{"compound": "aluminum nitride", "system": "S_N-Ti_Al, charge 0, spin 1, about C3v symmetry, nucleus: Al with 4 N at 1.89 to 1.93 Å, 4.35 Å from the atom with the most spin", "method": "PBEsol on HSE06 geometries", "²⁷Al quadrupolar coupling constant [MHz]": 3.73, "spin-up minus spin-down electron count in the atom's Voronoi cell [electrons]": 0.008}